Computed values

| crystal | space group | system | functional | remark | result |
|---|---|---|---|---|---|
| β-Ga2O3 | No. 12 | Si(Ga)–Li(Ga) center, most stable configuration of each charge state | DD-r2SCAN | the supercell may bias an open shell's anisotropy; not checked against measurements | P_min (q = 0), lowest principal value of the elastic dipole tensor P_ij (P > 0 for expansion) -6.7 eV; second-largest principal component of the elastic dipole tensor for charge state 0 (positive if the defect expands the lattice) -3.8 eV; largest eigenvalue of the defect force-dipole tensor at charge 0 (positive when the defect expands the lattice) -0.9 eV |
| SiO2(101) (α-cristobalite, 4.9 single silanols/nm²) | - | band of the Si-O stretch of O bonded to Hf and Si (mixed with the bend of OH bonded to Hf and Si; one mode per cell) at the reacting site after the step O-HfCl3* + N2H4 → O-HfCl2(NHNH2)* + HCl (earlier: HfCl4 binds at O-H and loses Cl as HCl), lateral cell size 1.6 nm² | r2SCAN+rVV10 | not checked against measurements; the product may have lower forms | absolute IR intensity A per cell (E-field perpendicular to the surface) 95 km/mol |
| MgO | Fm-3m | N on O's site next to Na on Mg's site, charge +4, Cs symmetry, local vibrational mode: the 3rd highest of 3 | DFT (r2SCAN) | - | angle of the mode eigenvector to a ⟨111⟩ axis at the defect's nitrogen atom 13 degrees |
| amorphous In-Ga-Zn oxide (In:Ga:Zn = 1:1:2) | - | O atom (bonded to 1 Ga and 3 Zn; 2.56 Å from the defect) at an O vacancy holding two H (charge 0; as two H on metals; the missing O was bonded to 2 In and 2 Zn; nearest metals Zn at 1.8 Å, In at 2.2 Å, In at 2.4 Å, Zn at 2.6 Å and Ga at 3.3 Å) | DFT (r2SCAN) | such values missed their lab check; a learned potential made the glass | ¹⁷O quadrupole coupling constant (C_Q) 2.42 MHz; EFG asymmetry parameter η 0.57 |
| monoclinic HfO2 | P21/c | Ti on Hf's site next to Zr on Hf's site, charge -1, spin 1/2, about C1 symmetry, nucleus: Hf with 7 O at 2.04 to 2.29 Å, 3.22 Å from the atom with the most spin | DD-PBE0 on HSE06 geometries | - | ∫(ρ↑ − ρ↓) dV over the atom's Voronoi cell 0.001 electrons |
| As dangling bond (backed by one As, one Ga and one In) with Se in place of the As near the interface of Al2O3 on As-terminated In0.5Ga0.5As(001) | - | 0.9 Å inside the In0.5Ga0.5As from interface 1, where its top As-terminated (001) surface meets Al2O3 | TASK | one site in one model; a metastable level in HSE06; the same calculation in HSE06 missed its lab check | thermodynamic charge-state transition energy (0/-1) from the valence band top of In0.5Ga0.5As 0.59 eV |
| bare Co(0001) surface | - | ordered monolayer of the carboxylic acid C19H38O2 (R-COOH → RCOO* + ½ H2, R = octadecyl), coverage 5.44 molecules nm⁻², 2 per surface cell | rev-vdW-DF2 | - | number of gauche dihedrals in the tail chains 0 per cell; avg. no. of bonds to substrate 2 per molecule; average distance from the adsorbate's O to the surface Co atoms it is bonded to 1.98 Å |
| wurtzite GaN | P63mc | B on Ga's site next to Be on Ga's site, net spin 1 μB at charge 0 and 0 μB at charge -1 | DD-r2SCAN | the pair isn't bound at some charges; such values missed their lab check | effective phonon energy ħΩ in charge state 0, along the 0/-1 configuration coordinate 41 meV; ΔE_rel at q = -1, initial geometry q = 0 1.04 eV; Huang–Rhys factor in charge state -1, starting from the geometry of charge state 0 24; effective phonon energy ħΩ in charge state -1, along the 0/-1 configuration coordinate 39 meV; FWHM at 0 K of the luminescence from electron capture by a centre of charge 0 0.44 eV |
| non-crystalline As2Se3 | - | reaction Se-Se + H2O → Se-OH + H-Se of one molecule with one Se-Se bond, mean value for 3 representative bonds | PBE0-D3(BJ) on r2SCAN+rVV10 geometries | the same calculation in r2SCAN+rVV10 missed its lab check on reaction energies; a learned potential made the glass; many such bonds gave no path | reaction energy relative to the gas-phase molecule and the pristine glass (negative = exothermic) 1.16 eV |
| second intermediate in the aqueous cleavage of the Si-N bond of SiF3-NHSiF3 (a cluster model of silicon nitride) by F⁻ | - | 3 further explicit waters, etchant at 1 mol/L, associative path; at this point: adduct | ωB97M-V/SMD//B3LYP-D4 | - | Wiberg index of the scissile Si–N bond to the leaving group 0.59; IAO partial charge of the central Si 1.96 e; leaving N atom charge (IAO) -1.23 e; Wiberg index of the Si–O bond just formed 0.35 |
| Zr_Co defect 3.0 Å beneath the Co/Si-terminated (100) surface of CoSi | - | - | RPBE on rescaled rev-vdW-DF2 geometries | the same calculation in rev-vdW-DF2 missed its lab check on pure metals; the clean slab may be magnetic | ΔE for host + Zr(s) → host with Zr replacing one Co + Co(s, ferromagnetic) 1.68 eV |
| C | No. 227 | Ru(C) center, charge -1, spin 1/2, about C3v symmetry, nucleus: Ru with 12 C at 1.81 to 2.58 Å, part of the defect and with the most spin | DD-PBE0 on HSE06 geometries | not checked against measurements | ¹⁰¹Ru NQCC (eQV_zz/h) -319 MHz |
| gaseous W(GeH3O)(OH)Cl2 | - | - | ωB97X-D3(BJ) | - | dipole moment 3.12 D |
| the gas-phase protolysis Ti(CH3CH(CH3)O)4 + HCl → Ti(CH3CH(CH3)O)3Cl + CH3CH(CH3)OH | - | - | ωB97M-V//ωB97X-D3(BJ) | this method missed its lab check on transition metals' reaction enthalpies | ΔH_r(T = 298 K) -27.0 kJ mol⁻¹; reaction Gibbs energy Δ_rG at 100 °C and 1 bar -41.3 kJ mol⁻¹; reaction Gibbs energy Δ_rG at 200 °C and 1 bar -45.8 kJ mol⁻¹; reaction Gibbs energy Δ_rG at 300 °C and 1 bar -50.2 kJ mol⁻¹; reaction Gibbs energy Δ_rG at 400 °C and 1 bar -54.8 kJ mol⁻¹ |
| initially unpassivated ZrN(100) with oxygen adsorbed to an areal density of 4.8 atoms/nm² | - | lateral cell area of 0.84 nm² | rev-vdW-DF2//r2SCAN+rVV10 | a rebuilt layer, which a real surface needn't reach | vacuum level relative to the Fermi level 4.00 eV; work function shift with respect to the unmodified surface 1.28 eV |
| aqueous-phase Ge–O bond scission by F⁻ in the Ge(OH)3-OSiH3 model cluster for the oxide of SiGe | - | 1 M etchant, no further explicit water, associative path | ωB97M-V/SMD//B3LYP-D4 | this method missed its lab check; with so few waters the separated reactants lie too high, so the etchant seems too reactive | Gibbs free energy of the reactant complex relative to the separated reactants at 25 °C -36.6 kJ mol⁻¹; ΔG of TS1 for Ge-F bond formation at 25 °C with respect to the separate reactants -30.0 kJ mol⁻¹; ΔG of the adduct intermediate with respect to the separate reactants at 25 °C -77.1 kJ mol⁻¹; ΔG of TS2 vs. separated reactants (Ge–O cleavage, 25 °C) -4.6 kJ mol⁻¹; ΔG_PC relative to isolated reactants (T = 25 °C) -21.1 kJ mol⁻¹ |
| AlP | No. 216 | fully relaxed (111)[-1-12] shear deformation | DFT (r2SCAN) | - | shear modulus G at small strain 42 GPa |
| Ru substituting for Si at the coincidence interface of C54 TiSi2(001) with bcc Ta(110) | - | one solute atom per 1.18 nm², matched at 6:15 surface cells, rotated by 10.7°, Ta strained by 1.6% and 0.2%, with a the shortest axis and c the longest | DFT (PBEsol) | not checked against measurements; an idealized interface, with no sites tried inside the Ta | minimum segregation energy over all sites, relative to a substitutional site in bulk TiSi2 (negative if bound) -2.35 eV |
| In_2 cluster on the bare TiSi2(001) surface of the C54 phase | - | most stable cluster geometry obtained, surface reaction not included | RPBE | the same calculation in r2SCAN+rVV10 missed its lab check; rests on an intact structure that is metastable against reacting with the surface; the thin slab distorts; the surface is metastable, as it has a lower form | E_b/n relative to isolated adatoms (positive = attractive) 0.19 eV; adatom detachment energy (one atom, final state an isolated adatom) 0.37 eV; binding energy per atom relative to free atoms (positive = bound) 2.10 eV |
| amorphous In-Zn oxide (In:Zn = 5:1) | - | O atom (neighbours Zn at 1.85 Å (which has 4 O), In at 2.04 Å (5 O), In at 2.04 Å (6 O)), defect-free, quenched sample 4, 1 eV broadening, energy scale calibrated to ZnO's measured peak | LAK with a full core hole on r2SCAN geometries | not checked against measurements; a learned potential made the glass | peak absorption cross section at the oxygen K edge (1st peak out of 3) 0.86 Mb; O K-edge XAS peak cross-section (peak 2 of 3) 0.82 Mb; O K-edge absorption cross section at the 3rd of 3 peaks 0.59 Mb |
| pristine (110) face of RuAl | - | ordered monolayer of the amine C12H27N (R-NH2 → RNH2*, R = dodecyl), coverage 3.19 molecules nm⁻², 2 per surface cell | rev-vdW-DF2 | this kind of calculation missed its lab check; r2SCAN+rVV10's magnetism here may be an artefact | monolayer thickness (top atom of the uncoated surface to top atom of the molecules, excluding H) 10.6 Å |
| reaction NH3* + F* → NH2* + HF* on Ir(211) precovered with 12.8 F per nm² | - | simulation cell of 1.09 nm² in the surface plane | harmonic transition-state theory on RPBE//rev-vdW-DF2 | the layer rearranges into a higher form than its reference, and a lower one may exist | log₁₀(k_1/s⁻¹), forward step, per site with θ = 1 for each adsorbed reactant, T = 200 °C -3.0; log₁₀(k_1/s⁻¹), forward step, per site with θ = 1 for each adsorbed reactant, T = 300 °C 0.0; log₁₀(k_1/s⁻¹), forward step, per site with θ = 1 for each adsorbed reactant, T = 400 °C 2.0 |
| β-Si3N4(0001) covered with NH2 (6.0 nm⁻²) and NH (6.0 nm⁻²) | - | band of the Si-N stretch of NH2 bonded to Si (mixed with the motion of the slab's own bonds; 5 modes per cell) at the reacting site before the step N-H* + Hf(NMe2)4 → N-Hf(NMe2)3* + HNMe2, lateral cell size 1.5 nm² | rev-vdW-DF2 | not checked against measurements | absolute IR intensity A per cell (E-field perpendicular to the surface) 100 km/mol |
| HfNF* dissociation to HfN* + F* on HfN(100) (Hf/N termination) | - | - | rev-vdW-DF2 | - | Hf-F bond length in the transition state (breaking bond) 3.52 Å; magnitude of the imaginary frequency at the transition state in the rigid-slab approximation 97 1/cm; q_ads(TS), net Bader charge -1.18 e; ZPVE correction to the forward barrier height -0.01 eV |
| bare Si0.5Ge0.5(100), with buckled dimers (p(2×2)) | - | surface Si atom (bonded to Si and Ge, and to 2 O of the adsorbate; 2.8 Å below the adsorbate-free surface's top heavy atom; one of 2 alike) beside reacted O3 (split into 3 × O (on Si)), coverage 0.82 per nm² | r2SCAN+rVV10 | one random arrangement of the alloy; other products may be lower | bonded Si–Si distance 2.33 Å; interatomic distance between bonded Si and Ge atoms 2.36 Å; shortest Si–O bond length to the adsorbate 1.62 Å; maximum bond length r_max(Si–O_ads) 1.63 Å |
| single Re atom on free-standing ML 1H-WSe2 with a pair of nearest-neighbour vacant Se columns | - | - | RPBE on r2SCAN+rVV10 geometries | not checked against measurements; leaving the opening costs more | energy barrier for passing through the monolayer from the landing site 0.74 eV |
| OH-terminated amorphous InGaZnO4 (6.9 OH nm⁻²) | - | surface O atom (bonded to H and In, and to Al of the adsorbate; 0.7 Å above the adsorbate-free surface's top heavy atom) beside the adsorbed product of the step O-H* + O-AlMeCl* → (O)2AlCl* + CH4 (earlier: AlMe2Cl monomer binds at O-H and loses Me as CH4), 0.86 nm⁻² coverage | PBEsol ΔSCF on r2SCAN+rVV10 geometries | its lab check passed, but had no case like this; one small patch, and a learned potential made the glass; the surface is metastable, as it has a lower form; the product may have lower forms | O 1s binding energy (referenced to the vacuum level of the adsorbate-free surface, calibrated to one measured line) 536.73 eV; ΔBE(O 1s) vs. the substrate peak 2.08 eV |
| TiAlN2 | I41/amd | Cl migration by the interstitial mechanism, at rest Cl takes a site of N and pushes that atom out, at the highest saddle for diffusion in three dimensions, Cl next to 2 Al and 2 Ti and 4 N, host N displaced off the lattice sites | DFT (r2SCAN) | - | lower local-mode energy ħω_⊥ of chlorine transverse to the path (frozen host) 60 meV; energy ħω of the higher of the two Cl modes transverse to the diffusion path (frozen lattice) 64 meV |
| amorphous indium gallium zinc oxide with an atomic ratio of In:Ga:Zn = 2:1:1 | - | O atom (bonded to 1 In, 1 Ga and 1 Zn; to 2 In, 1 Ga and 1 Zn without the defect; 3.31 Å from the defect) at an O vacancy (charge 0; the missing O was bonded to 2 In, 1 Ga and 1 Zn; nearest metals Ga at 2.2 Å, Zn at 2.2 Å, In at 2.3 Å, In at 2.6 Å and In at 3.0 Å) | DFT (r2SCAN) | not checked against measurements; a learned potential made the glass; includes a lasting rearrangement of the glass; with the core hole its sign may differ | ΔE_B(O 1s, initial state) with respect to the pristine-film O average 0.17 eV; initial-state O 1s core-level binding energy shift relative to the same atom in the defect-free structure -0.07 eV |
| Ru(0001) with a quarter monolayer of atomic oxygen adsorbed at hcp hollows in a (2×2) arrangement | - | C atom (bonded to H, 2 C and Ru; one of 5 alike) of intact adsorbed (2,4-dimethylpentadienyl)(ethylcyclopentadienyl)ruthenium, 0.99 nm⁻² coverage | PBEsol ΔSCF on r2SCAN+rVV10 geometries | not checked against measurements | core-level C 1s binding-energy shift (relative to C bonded to H, 2 C and Ru in gaseous Ru(EtCp)(dmpd), a mean over 5 such atoms, after adding the adsorbate-free surface's work function) 0.40 eV |
| AlN | - | Si(Al)–B(Al) center, charge -1, C1 symmetry, local vibrational mode: the 3rd highest of 4, mostly of atoms other than the defect's Si and B, in a phonon gap | HSE06 at r2SCAN's lattice | its lab check passed, but had no case like this | harmonic frequency 596 1/cm |
| clean Mo(110) surface | - | C atom (bonded to 2 H, C and P) of intact adsorbed BuPO3H2, 0.65 nm⁻² coverage | RPBE ΔSCF on r2SCAN+rVV10 geometries | its lab check passed, but had no case like this; a charge-transfer final state, so the main line may lie higher | E_B(C 1s) (E_F = 0, calibrated to one experimental line) 286.12 eV |